Relaxed structures from a DFT study of these cases:
- (cyclopentadienyl)trimethoxohafnium adsorbed on a full inhibitor layer of aniline (bound by aniline → C6H6N* + ½ H2; 2.7 per nm²) on bare W(110)
- the reaction [C6H5N]H* + HfCp(OMe)3 → [C6H5N]Hf(C5H5)(OMe)2* + MeOH (HfCp(OMe)3 = (cyclopentadienyl)trimethoxohafnium) at a full inhibitor layer of aniline (bound by aniline → C6H6N* + ½ H2; 2.7 per nm²) on bare W(110)
- the reaction HfCp(OMe)3 → C8H13HfO3* + H* (by C-H scission; HfCp(OMe)3 = (cyclopentadienyl)trimethoxohafnium) at a full inhibitor layer of aniline (bound by aniline → C6H6N* + ½ H2; 2.7 per nm²) on bare W(110)
- the reaction HfCp(OMe)3 → Hf(C5H5)(OMe)2* + OMe* (HfCp(OMe)3 = (cyclopentadienyl)trimethoxohafnium) at a full inhibitor layer of aniline (bound by aniline → C6H6N* + ½ H2; 2.7 per nm²) on bare W(110)
- (cyclopentadienyl)trimethoxohafnium adsorbed on a full inhibitor layer of aniline (bound by aniline → C6H6N* + ½ H2; 2.7 per nm²), less one molecule per cell, on bare W(110)
- the reaction HfCp(OMe)3 → C8H13HfO3* + H* (by C-H scission; HfCp(OMe)3 = (cyclopentadienyl)trimethoxohafnium) at a full inhibitor layer of aniline (bound by aniline → C6H6N* + ½ H2; 2.7 per nm²), less one molecule per cell, on bare W(110)

They can include metastable forms and reference structures, such as a clean host or a free molecule. Learned potentials proposed many of the starting structures, and made any amorphous part.

A slab (C32H38HfN4O3W84), relaxed in r2SCAN+rVV10 with the first 42 atoms held:
162
Lattice="12.9382 0 0 -5.9863 11.47 0 0 0 30" pbc="T T F"
W 3.862 0.273 6
W 11.586 0.819 6
W 6.373 1.365 6
W 1.159 1.912 6
W 8.883 2.458 6
W 3.669 3.004 6
W -1.545 3.55 6
W 6.179 4.096 6
W 0.965 4.643 6
W 8.69 5.189 6
W 3.476 5.735 6
W -1.738 6.281 6
W 5.986 6.827 6
W 0.772 7.374 6
W 8.497 7.92 6
W 3.283 8.466 6
W -1.931 9.012 6
W 5.793 9.558 6
W 0.579 10.104 6
W -4.635 10.651 6
W 3.09 11.197 6
W 0 0 8.235
W 7.724 0.546 8.235
W 2.51 1.092 8.235
W 10.235 1.639 8.235
W 5.021 2.185 8.235
W -0.193 2.731 8.235
W 7.531 3.277 8.235
W 2.317 3.823 8.235
W 10.042 4.37 8.235
W 4.828 4.916 8.235
W -0.386 5.462 8.235
W 7.338 6.008 8.235
W 2.124 6.554 8.235
W -3.09 7.101 8.235
W 4.635 7.647 8.235
W -0.579 8.193 8.235
W 7.145 8.739 8.235
W 1.931 9.285 8.235
W -3.283 9.832 8.235
W 4.441 10.378 8.235
W -0.772 10.924 8.235
W 3.872 0.272 10.446
W 0.76 7.402 10.433
W 3.287 8.452 10.444
W 0.589 10.107 10.432
W 3.115 11.171 10.416
W 11.591 0.841 10.463
W 6.35 1.365 10.464
W 1.153 1.915 10.528
W 8.889 2.465 10.478
W 3.637 3.012 10.483
W -1.551 3.552 10.453
W 6.199 4.077 10.461
W 0.964 4.646 10.496
W 8.696 5.185 10.476
W 3.46 5.743 10.485
W -1.753 6.289 10.479
W 5.995 6.821 10.461
W 8.493 7.921 10.492
W -1.933 9.02 10.485
W 5.81 9.555 10.519
W -4.63 10.653 10.507
W 7.849 0.533 12.574
W 10.256 1.716 12.608
W 4.842 4.87 12.632
W -0.387 5.516 12.555
W -0.597 8.241 12.631
W -3.277 9.796 12.638
W 4.404 10.418 12.579
W 2.627 1.065 12.696
W 5.034 2.159 12.657
W -0.178 2.77 12.688
W 7.511 3.286 12.717
W 9.991 4.368 12.675
W 7.301 5.995 12.651
W 2.072 6.563 12.661
W -3.045 7.106 12.714
W 4.618 7.634 12.711
W 7.095 8.731 12.712
W 1.921 9.245 12.671
W -0.688 10.932 12.706
W 12.785 0.009 12.836
W 2.277 3.904 12.864
N 6.311 2.181 14.359
N 2.676 5.566 14.425
N 0.997 3.117 14.47
N 9.963 5.695 14.454
C 6.653 0.785 14.553
C 4.051 5.994 14.593
C -5.111 10.371 14.623
C -3.757 11.033 14.567
C 8.067 0.492 14.733
C 1.009 1.713 14.698
C 2.474 10.548 14.661
C 2.286 1.021 14.811
C 5.022 4.941 14.816
C 6.433 5.32 14.848
C 5.794 7.733 14.824
C 0.088 9.859 14.794
H 9.073 5.447 14.877
C 6.837 6.695 14.871
C 4.39 7.378 14.878
C 1.511 9.486 14.853
C -0.353 11.244 14.855
C -0.227 1.065 15.03
H 7.873 9.34 14.984
H 3.498 10.347 15.005
H -0.948 7.304 15.052
H -2.966 10.482 15.086
C 6.67 11.127 15.085
H 6.054 2.646 15.233
H 0.587 3.665 15.225
H 8.698 1.199 15.261
H 11.863 1.672 15.328
H 7.102 4.606 15.319
H 2.126 5.552 15.285
H 6.026 8.662 15.329
H -0.598 9.151 15.253
H 4.71 4.067 15.371
C -1.972 5.483 15.433
H 7.748 6.94 15.411
H 3.679 8.021 15.382
H 4.78 0.052 15.465
H 3.017 1.4 15.518
H 1.778 8.637 15.474
H 5.823 10.629 15.538
C -0.932 6.393 15.634
H 2.908 3.413 16.13
H 10.114 3.631 16.105
C -2.03 4.354 16.268
H 7.95 2.972 16.543
C 0.026 6.185 16.628
H 0.8 6.93 16.782
C 2.871 3.442 17.209
C -1.083 4.154 17.261
H -1.798 9.941 17.267
O 6.084 2.721 17.366
C -0.044 5.07 17.449
C 7.485 2.669 17.488
H -3.369 10.718 17.553
H 1.567 1.705 17.696
H 7.831 1.655 17.718
H 4.144 5.202 17.697
H -1.148 3.277 17.895
C 2.143 2.554 18.038
C 3.498 4.405 18.038
C -2.359 10.58 17.959
O 4.274 0.334 18.118
H 0.689 4.913 18.229
H 7.835 3.347 18.275
Hf 4.589 2.183 18.516
H -2.437 10.057 18.918
C 2.33 2.959 19.379
C 3.169 4.103 19.379
O 5.385 2.149 20.261
H 1.928 2.468 20.254
H 3.515 4.635 20.253
C 5.5 2.429 21.622
H 6.331 3.117 21.804
H 4.582 2.887 22.01
H 5.688 1.51 22.185

A slab (C32H38HfN4O3W84), relaxed in r2SCAN+rVV10 with the first 42 atoms held:
162
Lattice="12.9382 0 0 -5.9863 11.47 0 0 0 30" pbc="T T F"
W 3.862 0.273 6
W 11.586 0.819 6
W 6.373 1.365 6
W 1.159 1.912 6
W 8.883 2.458 6
W 3.669 3.004 6
W -1.545 3.55 6
W 6.179 4.096 6
W 0.965 4.643 6
W 8.69 5.189 6
W 3.476 5.735 6
W -1.738 6.281 6
W 5.986 6.827 6
W 0.772 7.374 6
W 8.497 7.92 6
W 3.283 8.466 6
W -1.931 9.012 6
W 5.793 9.558 6
W 0.579 10.104 6
W -4.635 10.651 6
W 3.09 11.197 6
W 0 0 8.235
W 7.724 0.546 8.235
W 2.51 1.092 8.235
W 10.235 1.639 8.235
W 5.021 2.185 8.235
W -0.193 2.731 8.235
W 7.531 3.277 8.235
W 2.317 3.823 8.235
W 10.042 4.37 8.235
W 4.828 4.916 8.235
W -0.386 5.462 8.235
W 7.338 6.008 8.235
W 2.124 6.554 8.235
W -3.09 7.101 8.235
W 4.635 7.647 8.235
W -0.579 8.193 8.235
W 7.145 8.739 8.235
W 1.931 9.285 8.235
W -3.283 9.832 8.235
W 4.441 10.378 8.235
W -0.772 10.924 8.235
W 3.871 0.272 10.444
W 0.76 7.402 10.434
W 3.286 8.452 10.445
W 0.59 10.107 10.433
W 3.114 11.17 10.418
W 11.592 0.84 10.462
W 6.351 1.365 10.465
W 1.153 1.914 10.527
W 8.889 2.465 10.48
W 3.637 3.012 10.483
W -1.551 3.552 10.453
W 6.199 4.077 10.46
W 0.964 4.646 10.496
W 8.696 5.185 10.477
W 3.459 5.744 10.485
W -1.753 6.289 10.478
W 5.995 6.819 10.461
W 8.493 7.921 10.491
W -1.933 9.02 10.483
W 5.809 9.554 10.518
W -4.63 10.653 10.506
W 7.85 0.532 12.577
W 10.259 1.713 12.607
W 4.844 4.869 12.632
W -0.388 5.515 12.553
W 7.299 5.996 12.649
W -0.6 8.242 12.629
W -3.278 9.795 12.636
W 4.405 10.417 12.578
W 2.627 1.065 12.695
W 5.034 2.158 12.659
W -0.176 2.767 12.688
W 7.513 3.281 12.716
W 9.991 4.367 12.676
W 2.071 6.565 12.662
W -3.042 7.106 12.714
W 4.618 7.633 12.714
W 7.095 8.731 12.71
W 1.923 9.245 12.675
W -0.688 10.931 12.702
W 12.787 0.009 12.836
W 2.276 3.904 12.864
N 6.302 2.162 14.365
N 2.672 5.566 14.426
N 0.996 3.117 14.472
N 9.958 5.706 14.454
C 6.644 0.765 14.553
C 4.048 5.99 14.593
C -5.112 10.371 14.62
C -3.758 11.035 14.561
C 8.059 0.479 14.738
C 1.008 1.714 14.7
C 2.472 10.536 14.679
C 2.285 1.022 14.81
C 5.012 4.929 14.815
C 6.424 5.301 14.842
C 5.802 7.718 14.822
C 0.09 9.835 14.771
C -0.359 11.22 14.846
H 9.061 5.461 14.863
C 6.839 6.673 14.873
C 4.394 7.371 14.881
C 1.514 9.471 14.857
C -0.228 1.065 15.029
H 7.874 9.339 14.979
H 3.494 10.339 15.025
H -0.855 7.218 15.057
H -2.967 10.483 15.08
C 6.669 11.126 15.082
H 6.058 2.625 15.244
H 0.58 3.666 15.224
H -0.599 9.117 15.216
H 8.683 1.192 15.27
H 11.862 1.672 15.329
H 7.096 4.577 15.292
H 2.125 5.547 15.287
H 6.04 8.645 15.329
H 4.692 4.057 15.37
C -1.997 5.462 15.446
H 7.75 6.913 15.414
H 3.691 8.015 15.394
H 4.779 0.018 15.468
H 3.015 1.397 15.519
H 1.775 8.62 15.478
H 5.822 10.626 15.535
C -0.912 6.317 15.653
H 9.983 3.665 16.119
H 2.862 3.419 16.174
C -2.126 4.345 16.289
H 7.971 2.825 16.649
C 0.015 6.067 16.666
H 0.825 6.772 16.83
H -1.956 9.88 17.213
C 2.828 3.417 17.254
C -1.21 4.106 17.3
O 6.079 2.667 17.417
C 7.402 3.112 17.541
C -0.127 4.966 17.497
H -3.49 10.723 17.515
H 7.445 4.204 17.637
H 1.524 1.669 17.695
H 4.103 5.163 17.787
H -1.335 3.24 17.942
C -2.473 10.563 17.897
O 4.209 0.296 17.989
C 2.104 2.506 18.059
C 3.462 4.354 18.108
H 0.583 4.782 18.293
H 7.891 2.667 18.416
Hf 4.553 2.116 18.502
H -2.539 10.075 18.876
C 2.301 2.867 19.411
C 3.141 4.011 19.44
O 5.296 1.992 20.268
H 1.904 2.35 20.273
H 3.494 4.515 20.327
C 5.304 2.165 21.65
H 4.436 2.748 21.983
H 6.211 2.692 21.964
H 5.279 1.195 22.158

A slab (C32H38HfN4O3W84), relaxed in r2SCAN+rVV10 with the first 42 atoms held:
162
Lattice="12.9382 0 0 -5.9863 11.47 0 0 0 30" pbc="T T F"
W 3.862 0.273 6
W 11.586 0.819 6
W 6.373 1.365 6
W 1.159 1.912 6
W 8.883 2.458 6
W 3.669 3.004 6
W -1.545 3.55 6
W 6.179 4.096 6
W 0.965 4.643 6
W 8.69 5.189 6
W 3.476 5.735 6
W -1.738 6.281 6
W 5.986 6.827 6
W 0.772 7.374 6
W 8.497 7.92 6
W 3.283 8.466 6
W -1.931 9.012 6
W 5.793 9.558 6
W 0.579 10.104 6
W -4.635 10.651 6
W 3.09 11.197 6
W 0 0 8.235
W 7.724 0.546 8.235
W 2.51 1.092 8.235
W 10.235 1.639 8.235
W 5.021 2.185 8.235
W -0.193 2.731 8.235
W 7.531 3.277 8.235
W 2.317 3.823 8.235
W 10.042 4.37 8.235
W 4.828 4.916 8.235
W -0.386 5.462 8.235
W 7.338 6.008 8.235
W 2.124 6.554 8.235
W -3.09 7.101 8.235
W 4.635 7.647 8.235
W -0.579 8.193 8.235
W 7.145 8.739 8.235
W 1.931 9.285 8.235
W -3.283 9.832 8.235
W 4.441 10.378 8.235
W -0.772 10.924 8.235
W 3.871 0.272 10.44
W 11.596 0.834 10.449
W 0.76 7.404 10.428
W 3.283 8.453 10.438
W 0.59 10.106 10.436
W 3.117 11.187 10.438
W 6.355 1.358 10.467
W 1.154 1.912 10.521
W 8.892 2.476 10.502
W 3.64 3.013 10.477
W -1.552 3.548 10.472
W 6.203 4.075 10.462
W 0.964 4.643 10.492
W 8.695 5.187 10.488
W 3.461 5.744 10.484
W -1.758 6.281 10.474
W 5.992 6.817 10.463
W 8.486 7.914 10.48
W -1.929 9.023 10.471
W 5.801 9.551 10.512
W -4.629 10.647 10.493
W -0.386 5.524 12.542
W 10.237 1.683 12.618
W 4.851 4.862 12.643
W 2.067 6.56 12.649
W -0.615 8.223 12.635
W -3.302 9.797 12.621
W 4.405 10.418 12.594
W 7.828 0.523 12.652
W 2.62 1.057 12.689
W 5.015 2.155 12.658
W -0.11 2.726 12.695
W 7.49 3.26 12.684
W 7.286 5.997 12.664
W -3.057 7.145 12.673
W 4.611 7.638 12.714
W 7.08 8.723 12.695
W 1.929 9.248 12.651
W -0.704 10.919 12.691
W 6.809 11.463 12.804
W 2.29 3.903 12.863
W 9.999 4.378 12.85
H -1.15 4.137 13.587
N 6.142 2.044 14.411
N 2.625 5.572 14.415
N 1.092 3.072 14.492
N -3.014 5.949 14.495
C 6.474 0.634 14.556
H 9.906 1.871 14.55
C 9.815 3.025 14.646
C 3.998 5.987 14.587
C -5.086 10.339 14.612
C -3.727 10.982 14.579
C 1.102 1.675 14.715
C -0.007 9.685 14.669
C 2.349 10.459 14.742
C 7.885 0.377 14.806
C 2.348 0.965 14.832
C 4.93 4.902 14.826
C 6.343 5.246 14.847
C 5.773 7.681 14.818
C 1.425 9.362 14.825
C -0.507 11.061 14.827
H 8.993 5.909 14.893
C 6.788 6.611 14.879
C 4.361 7.363 14.882
C -0.163 1.047 14.956
H 7.874 9.307 14.97
C 6.696 11.11 15.032
H 8.796 3.058 15.076
H -0.452 5.254 15.087
H -0.683 8.916 15.063
H 3.366 10.292 15.11
H -2.952 10.393 15.079
H 11.946 1.671 15.247
H 0.624 3.585 15.239
H 5.977 2.542 15.286
H 7.011 4.509 15.284
H 2.079 5.549 15.274
H 6.036 8.604 15.322
H 8.426 1.075 15.435
H 4.565 4.037 15.373
H 3.663 8.016 15.391
H 1.675 8.491 15.422
H 3.119 1.375 15.477
C -2.165 6.477 15.499
H 7.643 6.826 15.515
H 5.838 10.64 15.494
H -1.353 11.276 15.47
O 10.73 3.354 15.672
C -0.84 6.07 15.691
H -3.677 7.833 16.208
C -2.664 7.475 16.355
C -0.059 6.625 16.7
H 0.954 6.265 16.856
H 8.658 5.014 17.165
C -1.876 8.042 17.347
H 1.89 3.677 17.419
H 4.47 10.41 17.442
O 10.681 0.978 17.485
Hf 10.975 2.886 17.546
C -0.563 7.618 17.531
H 2.966 11.329 17.63
O -0.062 3.126 17.74
H 1.631 1.967 17.811
C 4.026 11.298 17.908
H 7.816 2.614 18.036
C 1.293 2.986 18.029
C 9.06 4.463 18.003
H -2.292 8.82 17.977
H 0.057 8.055 18.304
C 8.617 3.203 18.462
H -2.215 5.777 18.688
C 10.155 4.866 18.805
H 4.1 11.175 18.995
H 1.495 3.204 19.084
C 9.429 2.829 19.561
C 10.374 3.856 19.777
H 9.35 1.908 20.12
H -1.794 3.865 20.535

A slab (C32H38HfN4O3W84), relaxed in r2SCAN+rVV10 with the first 42 atoms held:
162
Lattice="12.9382 0 0 -5.9863 11.47 0 0 0 30" pbc="T T F"
W 3.862 0.273 6
W 11.586 0.819 6
W 6.373 1.365 6
W 1.159 1.912 6
W 8.883 2.458 6
W 3.669 3.004 6
W -1.545 3.55 6
W 6.179 4.096 6
W 0.965 4.643 6
W 8.69 5.189 6
W 3.476 5.735 6
W -1.738 6.281 6
W 5.986 6.827 6
W 0.772 7.374 6
W 8.497 7.92 6
W 3.283 8.466 6
W -1.931 9.012 6
W 5.793 9.558 6
W 0.579 10.104 6
W -4.635 10.651 6
W 3.09 11.197 6
W 0 0 8.235
W 7.724 0.546 8.235
W 2.51 1.092 8.235
W 10.235 1.639 8.235
W 5.021 2.185 8.235
W -0.193 2.731 8.235
W 7.531 3.277 8.235
W 2.317 3.823 8.235
W 10.042 4.37 8.235
W 4.828 4.916 8.235
W -0.386 5.462 8.235
W 7.338 6.008 8.235
W 2.124 6.554 8.235
W -3.09 7.101 8.235
W 4.635 7.647 8.235
W -0.579 8.193 8.235
W 7.145 8.739 8.235
W 1.931 9.285 8.235
W -3.283 9.832 8.235
W 4.441 10.378 8.235
W -0.772 10.924 8.235
W 3.871 0.273 10.44
W 11.594 0.834 10.449
W 0.761 7.404 10.428
W 3.283 8.453 10.438
W 0.59 10.107 10.435
W 3.117 11.186 10.438
W 6.355 1.358 10.467
W 1.153 1.912 10.523
W 8.892 2.476 10.502
W 3.641 3.013 10.478
W -1.551 3.547 10.473
W 6.203 4.076 10.461
W 0.964 4.643 10.493
W 8.695 5.186 10.488
W 3.462 5.744 10.485
W -1.758 6.28 10.474
W 5.994 6.817 10.464
W 8.487 7.914 10.48
W -1.929 9.023 10.471
W 5.802 9.55 10.513
W -4.629 10.647 10.492
W -0.387 5.525 12.544
W 7.828 0.523 12.65
W 10.236 1.684 12.619
W 4.853 4.862 12.646
W 2.068 6.56 12.648
W -0.615 8.222 12.633
W -3.299 9.798 12.619
W 4.404 10.416 12.593
W 2.62 1.055 12.692
W 5.017 2.156 12.66
W -0.111 2.726 12.696
W 7.49 3.26 12.686
W 7.286 5.996 12.662
W -3.058 7.143 12.674
W 4.611 7.637 12.714
W 7.084 8.722 12.697
W 1.927 9.246 12.65
W -0.706 10.92 12.69
W 6.81 11.462 12.801
W 2.29 3.903 12.862
W 10.001 4.378 12.855
H -1.149 4.137 13.593
N 6.14 2.044 14.417
N 2.624 5.569 14.416
N 1.094 3.074 14.49
N -3.019 5.945 14.498
C 6.474 0.634 14.556
H 9.905 1.878 14.557
C 3.996 5.987 14.59
C -5.091 10.34 14.611
C -3.73 10.983 14.578
C 1.104 1.676 14.711
C 9.81 3.03 14.656
C -0.002 9.685 14.663
C 2.353 10.461 14.727
C 7.888 0.379 14.8
C 2.348 0.964 14.835
C 4.93 4.905 14.83
C 6.343 5.251 14.843
C 5.767 7.685 14.822
C 1.43 9.361 14.816
C -0.505 11.059 14.825
C -0.163 1.05 14.948
H 8.991 5.901 14.902
C 6.785 6.618 14.878
C 4.356 7.363 14.883
H 7.868 9.31 14.974
C 6.692 11.114 15.03
H 8.789 3.063 15.078
H -0.451 5.269 15.093
H -0.679 8.915 15.052
H 3.374 10.293 15.087
H -2.955 10.391 15.074
H 11.947 1.676 15.239
H 0.634 3.582 15.245
H 5.959 2.534 15.294
H 7.014 4.514 15.274
H 2.077 5.54 15.274
H 6.026 8.608 15.326
H 8.425 1.073 15.436
H 4.569 4.039 15.376
H 3.656 8.017 15.39
H 1.681 8.496 15.42
H 3.115 1.372 15.487
C -2.17 6.491 15.492
H 7.638 6.832 15.516
H 5.836 10.647 15.496
H -1.352 11.271 15.468
O 10.715 3.36 15.69
C -0.84 6.095 15.682
H -3.686 7.848 16.189
C -2.669 7.5 16.335
C -0.053 6.681 16.668
H 0.967 6.339 16.816
H 2.029 3.653 17.208
C -1.876 8.096 17.304
H 3.385 11.041 17.281
H 8.666 4.909 17.357
O 10.82 1.008 17.541
Hf 11.095 2.918 17.545
C -0.555 7.691 17.48
O 0.067 3.209 17.608
H -2.291 8.886 17.92
H 4.917 10.477 17.983
C 4.202 11.308 17.961
C 1.352 3.496 18.059
C 9.194 4.426 18.166
H 0.071 8.156 18.231
H 8.072 2.519 18.44
H -2.088 5.857 18.585
H 1.753 2.668 18.655
C 8.882 3.171 18.736
H 1.361 4.404 18.675
C 10.351 4.927 18.811
H 3.78 11.421 18.968
C 9.839 2.9 19.746
C 10.741 3.984 19.795
H 9.882 2.009 20.356
H -1.342 4.072 20.45

A slab (C32H38HfN4O3W84), relaxed in r2SCAN+rVV10 with the first 42 atoms held:
162
Lattice="12.9382 0 0 -5.9863 11.47 0 0 0 30" pbc="T T F"
W 3.862 0.273 6
W 11.586 0.819 6
W 6.373 1.365 6
W 1.159 1.912 6
W 8.883 2.458 6
W 3.669 3.004 6
W -1.545 3.55 6
W 6.179 4.096 6
W 0.965 4.643 6
W 8.69 5.189 6
W 3.476 5.735 6
W -1.738 6.281 6
W 5.986 6.827 6
W 0.772 7.374 6
W 8.497 7.92 6
W 3.283 8.466 6
W -1.931 9.012 6
W 5.793 9.558 6
W 0.579 10.104 6
W -4.635 10.651 6
W 3.09 11.197 6
W 0 0 8.235
W 7.724 0.546 8.235
W 2.51 1.092 8.235
W 10.235 1.639 8.235
W 5.021 2.185 8.235
W -0.193 2.731 8.235
W 7.531 3.277 8.235
W 2.317 3.823 8.235
W 10.042 4.37 8.235
W 4.828 4.916 8.235
W -0.386 5.462 8.235
W 7.338 6.008 8.235
W 2.124 6.554 8.235
W -3.09 7.101 8.235
W 4.635 7.647 8.235
W -0.579 8.193 8.235
W 7.145 8.739 8.235
W 1.931 9.285 8.235
W -3.283 9.832 8.235
W 4.441 10.378 8.235
W -0.772 10.924 8.235
W 0.76 7.399 10.427
W 3.28 8.457 10.442
W 0.589 10.112 10.432
W 3.102 11.179 10.438
W 3.882 0.3 10.469
W 11.59 0.844 10.461
W 6.357 1.354 10.475
W 1.159 1.915 10.533
W 8.89 2.457 10.477
W 3.657 3.005 10.532
W -1.543 3.556 10.45
W 6.188 4.058 10.453
W 0.971 4.64 10.495
W 8.707 5.192 10.451
W 3.466 5.735 10.491
W -1.751 6.283 10.464
W 5.989 6.822 10.46
W 8.49 7.925 10.476
W -1.935 9.019 10.459
W 5.801 9.56 10.514
W -4.639 10.652 10.502
W 10.27 1.71 12.579
W 7.567 3.294 12.585
W -0.392 5.509 12.562
W 7.295 6.03 12.594
W 2.061 6.563 12.638
W -0.619 8.206 12.608
W -3.296 9.77 12.599
W 4.388 10.434 12.589
W 7.808 0.551 12.686
W 2.61 1.042 12.707
W -0.158 2.771 12.699
W 10.021 4.399 12.698
W 4.898 4.825 12.675
W -3.062 7.123 12.666
W 4.571 7.676 12.681
W 1.907 9.27 12.668
W -0.729 10.913 12.661
W 7.062 8.69 12.761
W 6.788 11.468 12.829
W 2.29 3.897 12.857
W 5.112 2.145 12.951
N 2.656 5.591 14.401
N 9.873 5.757 14.446
N 1.061 3.056 14.489
C 4.011 6.078 14.533
C -3.869 10.932 14.531
C 0.021 9.561 14.582
C -5.243 10.333 14.592
C 6.219 0.583 14.695
C 1.014 1.649 14.692
C 6.416 5.487 14.657
C 6.775 6.922 14.733
C 2.267 10.575 14.741
C 7.677 0.448 14.831
C 2.254 0.898 14.818
C 5.02 5.062 14.79
C 5.667 7.881 14.829
C 1.461 9.376 14.816
C -0.607 10.868 14.804
N 5.616 1.866 14.891
H -0.598 4.919 14.864
H 8.95 5.695 14.861
C 4.296 7.455 14.863
H -0.597 8.705 14.911
H 7.716 9.296 14.94
C -0.259 1.063 15.006
H -3.115 10.309 15.031
H 3.294 10.503 15.112
C 6.568 11.129 15.061
H 7.11 4.816 15.163
H 2.101 5.646 15.25
H 11.854 1.704 15.297
H 0.664 3.591 15.259
H 3.55 8.078 15.335
H 8.208 1.205 15.386
H 7.628 7.135 15.373
H 5.855 8.798 15.369
H -1.511 10.958 15.392
H 4.777 4.317 15.524
C -0.876 5.73 15.55
C -2.184 6.21 15.456
H 1.758 8.56 15.467
H 5.694 10.677 15.51
H 2.973 1.176 15.575
H 9.704 3.018 15.602
H 3.493 2.898 15.729
H -3.617 7.558 16.325
C -2.61 7.16 16.396
O 7.886 3.058 16.553
C 9.277 3.065 16.617
C -0.033 6.171 16.565
O 3.723 2.862 16.675
H 0.961 5.752 16.674
Hf 6.067 2.503 16.94
H 9.644 3.984 17.091
H 3.184 4.826 17.116
H 0.653 10.783 17.054
H 9.656 2.21 17.195
H 1.871 3.596 17.231
C 2.929 3.803 17.402
C -1.756 7.618 17.388
C -0.457 7.125 17.481
H 6.013 6.309 17.628
H 4.136 0.042 17.692
O 5.706 4.284 17.679
H 7.493 5.326 17.657
C 6.362 0.076 17.764
C 6.465 5.396 18.04
C 5.044 0.458 18.102
H -2.105 8.363 18.095
H 0.208 7.472 18.262
H 8.329 0.857 18.445
C 7.252 0.891 18.498
H 3.164 3.677 18.455
C 5.123 1.496 19.06
H 6.512 5.502 19.131
C 6.487 1.764 19.308
H 4.287 2.009 19.512
H 6.875 2.529 19.963

A slab (C31H34HfN4O2W84), relaxed in r2SCAN+rVV10 with the first 42 atoms held:
156
Lattice="12.9382 0 0 -5.9863 11.47 0 0 0 30" pbc="T T F"
W 3.862 0.273 6
W 11.586 0.819 6
W 6.373 1.365 6
W 1.159 1.912 6
W 8.883 2.458 6
W 3.669 3.004 6
W -1.545 3.55 6
W 6.179 4.096 6
W 0.965 4.643 6
W 8.69 5.189 6
W 3.476 5.735 6
W -1.738 6.281 6
W 5.986 6.827 6
W 0.772 7.374 6
W 8.497 7.92 6
W 3.283 8.466 6
W -1.931 9.012 6
W 5.793 9.558 6
W 0.579 10.104 6
W -4.635 10.651 6
W 3.09 11.197 6
W 0 0 8.235
W 7.724 0.546 8.235
W 2.51 1.092 8.235
W 10.235 1.639 8.235
W 5.021 2.185 8.235
W -0.193 2.731 8.235
W 7.531 3.277 8.235
W 2.317 3.823 8.235
W 10.042 4.37 8.235
W 4.828 4.916 8.235
W -0.386 5.462 8.235
W 7.338 6.008 8.235
W 2.124 6.554 8.235
W -3.09 7.101 8.235
W 4.635 7.647 8.235
W -0.579 8.193 8.235
W 7.145 8.739 8.235
W 1.931 9.285 8.235
W -3.283 9.832 8.235
W 4.441 10.378 8.235
W -0.772 10.924 8.235
W -1.552 3.552 10.44
W 0.767 7.403 10.429
W 3.285 8.455 10.447
W 0.591 10.111 10.429
W 3.102 11.174 10.446
W 3.881 0.297 10.463
W 11.588 0.842 10.458
W 6.359 1.353 10.477
W 1.158 1.917 10.529
W 8.884 2.454 10.477
W 3.658 3.005 10.523
W 6.192 4.063 10.452
W 0.97 4.644 10.492
W 8.7 5.197 10.463
W 3.465 5.739 10.491
W -1.754 6.281 10.463
W 5.988 6.82 10.462
W 8.489 7.921 10.481
W -1.94 9.016 10.461
W 5.801 9.559 10.514
W -4.634 10.658 10.495
W -0.388 5.504 12.546
W 10.259 1.708 12.577
W 7.552 3.305 12.59
W 4.884 4.806 12.642
W 7.301 6.036 12.648
W -0.602 8.17 12.6
W -3.29 9.784 12.609
W 4.396 10.423 12.603
W -0.719 10.894 12.636
W 7.807 0.563 12.704
W 2.607 1.052 12.697
W -0.184 2.779 12.684
W 10.028 4.395 12.691
W 2.072 6.557 12.655
W -3.056 7.118 12.696
W 4.619 7.646 12.713
W 7.079 8.751 12.692
W 1.92 9.267 12.691
W 12.775 0.025 12.826
W 5.092 2.107 12.93
W 2.263 3.9 12.866
N 2.623 5.58 14.424
N 9.944 5.733 14.431
N 1.002 3.088 14.463
C 0.154 9.475 14.525
C 4.005 5.976 14.568
C -5.18 10.363 14.584
C -3.82 11.007 14.557
C 6.2 0.499 14.677
C 0.983 1.688 14.699
C 6.345 5.178 14.741
C 2.247 0.987 14.813
C 4.924 4.876 14.788
H 9.027 5.597 14.847
C 6.83 6.537 14.839
C 5.825 7.618 14.824
H -0.421 8.575 14.822
C 1.583 9.367 14.834
C 2.323 10.611 14.759
C -0.564 10.737 14.751
C 7.659 0.454 14.857
N 5.5 1.731 14.896
C 4.409 7.335 14.883
H 7.799 9.319 14.914
C -0.266 1.054 15.018
H 6.984 4.393 15.137
H -3.062 10.422 15.083
H 3.354 10.59 15.123
C 6.605 11.115 15.059
H 0.618 3.66 15.211
H 11.821 1.66 15.307
H 2.077 5.601 15.284
H 6.104 8.527 15.342
H 8.135 1.241 15.433
H 4.557 4.034 15.352
H 3.737 8.006 15.4
H -1.444 10.755 15.376
H 2.999 1.387 15.489
H -1.53 3.83 15.512
C -2.07 5.886 15.512
H 7.696 6.713 15.475
H 1.921 8.557 15.471
H 5.755 10.616 15.508
H -2.491 7.964 15.785
H 9.003 3.382 16.033
C -1.364 4.786 15.999
C -1.92 7.117 16.156
Hf 5.654 2.067 16.969
C 8.58 3.508 17.041
H 0.594 10.487 17.019
O 7.234 3.157 17.05
H 2.347 4.082 17.133
C -0.497 4.921 17.08
C -1.039 7.258 17.221
O 4.209 3.266 17.309
H 8.709 4.557 17.335
H 0.018 4.047 17.468
H 3.646 5.221 17.548
H -2.038 10.884 17.492
H 9.162 2.887 17.735
C 3.27 4.204 17.711
C -0.315 6.161 17.682
H -0.917 8.226 17.694
C 0.169 11.171 17.738
C -1.215 11.385 17.981
H 0.367 6.27 18.517
C 6.881 0.548 18.6
H 7.957 0.64 18.64
H 3.028 4.088 18.775
C 4.655 0.877 19.01
H 3.731 1.274 19.4
C 5.954 1.28 19.384
H 6.199 2.04 20.112
